Computed values

Calculations on a P-for-Se substitution in ZnSe (zinc monoselenide) (charge -1, atom: Zn with 1 P at 2.28 Å and 3 Se at 2.50 Å, 2.3 Å from the defect) with r²SCAN ΔSCF (remark: such values missed their lab check, which had only other elements) yield a core-level Zn 2p binding-energy shift (relative to the perfect crystal) of -0.75 eV, an initial-state part of the Zn 2p shift (relative to the perfect crystal) of -0.62 eV and a final-state (screening) part of the Zn 2p shift (relative to the perfect crystal) of -0.13 eV. With LAK ΔSCF on r²SCAN geometries, we obtain for a Zn atom (neighbours O at 1.96, 1.96 and 1.98 Å; H at 1.62 Å; nearest metal Zn at 2.69 Å; 1.62 Å from the defect) at an O vacancy holding one H (charge +1; as H on metal; the missing O was bonded to 3 In and 1 Zn; nearest metals Zn at 1.9 Å, In at 2.1 Å, In at 2.2 Å, In at 2.8 Å and Zn at 3.0 Å) in amorphous In-Ga-Zn-O (In:Ga:Zn = 5:1:3) (remark: not checked against measurements; a learned potential made the glass; without the cell's charged background, about 0.2 eV higher per unit of positive charge) a core-level Zn 2p binding-energy shift (relative to its element's mean in the defect-free film) of 0.37 eV.